Simulation summary

* ScNi₂Zn₁₀ (P1̄, #2), neutral Sc-on-Ni antisite defect (site 2 of 2), 26-atom cell: DFT-r2SCAN mean outward shift of the defect site's first shell of neighbours 0.136 Å, largest shift of a host atom 0.255 Å
* Cd₅Zn₂S₆Se (R3m, #160), neutral S-site vacancy (site 3 of 6), 42-atom cell: DFT-HSE06 mean outward shift of the defect site's first shell of neighbours -0.382 Å, largest shift of a host atom 0.559 Å
* CaYAgIn (F-43m), neutral Y-on-Ca antisite, 32-atom cell: DFT-r2SCAN mean outward shift of the defect site's first shell of neighbours -0.050 Å, largest shift of a host atom 0.076 Å
* Y2Ni4AuAs3 (P-4m2), neutral Ni vacancy (site 2 of 3), 30-atom cell: DFT-r2SCAN mean outward shift of the defect site's first shell of neighbours -0.007 Å, largest shift of a host atom 0.059 Å